DFT results

r2SCAN+rVV10 shifted to the HSE06 gap run on AgTaCl6 (silver tantalum chloride) [R-3] finished: long-wavelength index of refraction = 2.17, ε_∞ = 4.70, real refractive index (589 nm) = 2.32, optical birefringence (λ → ∞) = 0.037, Δn(589 nm) = 0.057, V_d = 8.3
r²SCAN run on Hf-Ni-Ga compound Hf4Ni2Ga5 [P2/m] finished: Hf 5d contribution to N(E_F) in states per eV per Hf atom = 0.63, Ni 3d contribution to N(E_F) in states per eV per Ni atom = 0.39, Ga 4s contribution to N(E_F) in states per eV per Ga atom = 0.027, Ga 4p contribution to N(E_F) in states per eV per Ga atom = 0.21
r2SCAN+U+rVV10 run on Cs2MnSnBr6 (cesium manganese tin bromide) [Fm-3m] finished: largest on-site spin moment (sphere-integrated) = 4.52 μ_B
r2SCAN+rVV10 run on Cs2FeTe3 (cesium iron telluride) [Cmcm] finished: density of states at the Fermi level with spin-orbit coupling = 0.16 per eV per atom
HSE run on C4HN5 [P21/c] finished: calculated minimum direct energy gap = 5.10 eV, calculated band gap with SOC = 5.10 eV
r2SCAN+rVV10 run on Co2HfTe3 [P21/m] finished: calculated energy gap = 0.00 eV
r2SCAN + SOC run on F6H8N2Sn [P-3m1] finished: SOC-induced valence-band spin splitting = 0.00 meV, valence-band spin-splitting strength α_v = 0.00 eV Å, conduction band spin-splitting energy = 0.00 meV, k-linear conduction-band spin-splitting coefficient = 0.00 eV Å
r²SCAN run on Sr2Pd4Sn3As (strontium palladium tin arsenide) [P-4m2] finished: calculated band gap with SOC = 0.00 eV
r2SCAN+rVV10 run on K2InI3 [Immm] finished: electron band mass = 0.44 mₑ
r²SCAN run on Sc-Cr-Rh-Al compound ScCrRh4Al2 [P4/mmm] finished: rhodium electric field gradient (EFG) asymmetry parameter = 0.91
r²SCAN run on Ba-Sr-In compound BaSr2In2 [P4/mbm] finished: Sr quadrupolar coupling constant C_Q (absolute value) = 17.2 MHz, highest-frequency Sr NQR line = 2.80 MHz, In-site V_zz = 8.93 ×10²¹ V/m², indium electric field gradient (EFG) asymmetry parameter = 0.21, In quadrupolar coupling constant C_Q (absolute value) = 167 MHz, highest-frequency In NQR line = 27.7 MHz
r²SCAN run on Ti-Ni-Rh compound Ti5NiRh4 [P4/mmm] finished: magnetic moment = 0.00 μB/atom